Simulation summary

Calculations on tetragonal Zr4FePt [I422, No. 97] with r2SCAN yield a density ρ of 8.59 g/cm3, a decomposition energy (negative if stable) of 60 meV atom⁻¹, a cohesive energy Ec of 5.93 eV per atom and a DOS(EF) of 0.99 per eV per atom.
Calculations on orthorhombic Nb2Pt3(110) [Immm, No. 71] with r2SCAN yield a meta-GGA (r2SCAN) adsorption energy for *O of -2.38 eV, an OH adsorption energy (r2SCAN) of -2.01 eV and a r²SCAN adsorption energy difference ΔE_O − ΔE_OH of -0.37 eV.
With the study of a defect (r2SCAN+rVV10, against HSE06's band edges), we obtain for interstitial O in Ag2In2Te3Se [C2] an energy of formation of the defect with the Fermi energy at the gap centre, in the growth limit that favours it of 1.70 eV and a midgap interstitial formation energy E_form relative to the elemental phase of -0.70 eV.
Calculations on the (112) surface of Hf2Ge [I4/mcm] with PBEsol yield an E_vac − EF of 3.73 eV.